Formula & Symmetry & Case & Theory & Closest separation of the Cd atom pair [Å] \\
\hline
CdZn$_{11}$S$_{2}$Se$_{10}$ & P1 & dopant pair: middle & HSE06 & 5.636 \\
In$_{11}$CdSc$_{2}$Y$_{2}$ & Cm & small pair separation & r2SCAN & 3.186 \\
Zn$_{2}$Cu$_{5}$CdAu$_{8}$ & Cm & far configuration & r2SCAN & 4.638 \\